First-principles data

Crystal & Space group & Case & Theory & Remark & Smallest-magnitude principal value of the ¹³C hyperfine tensor [MHz] & Intermediate-magnitude principal value of the ¹³C hyperfine tensor [MHz] & Largest-magnitude principal value of the ¹³C hyperfine tensor [MHz] & Core-polarization contribution to the ¹³C isotropic hyperfine coupling constant [MHz] \\
\hline
4H-SiC & P63mc & Si on C's site next to interstitial H, 4H polytype, charge 0, spin 1/2, on the hexagonal site of C, about Cs symmetry, nucleus: C with 4 Si at 1.87 to 1.90 Å, 4.78 Å from the atom with the most spin & HSE06 & this charge is never the stable one & 16.0 & 16.2 & 25.1 & -2.59 \\